Computed values

With MS2, we obtain for InAl2BN4 (P-42m) (+3% (001) biaxial strain) an energy relative to the unstrained cell of 17.77 meV/atom and a mean in-plane stress, positive in tension of 9.072 GPa.
With PET-MAD-S 1.6+D3(BJ) (machine-learned potential), we obtain for Sn2HfGeN4 (Cm) (+3% uniaxial strain along [010]) an energy relative to the unstrained cell of 7.617 meV/atom and a uniaxial stress, positive in tension of 5.305 GPa.
Calculations on NiPtAg2O4 (P2/m) (+3% uniaxial strain along [010]) with r2SCAN meta-GGA yield an energy relative to the unstrained cell of 7.553 meV/atom and a uniaxial stress, positive in tension of 6.235 GPa.
Calculations on RbCd4P2As (R-3m) (+0.5% (0001) biaxial strain) with MACE-MPA-0 (machine-learned potential) yield an energy relative to the unstrained cell of 0.351 meV/atom and a mean in-plane stress, positive in tension of 0.414 GPa.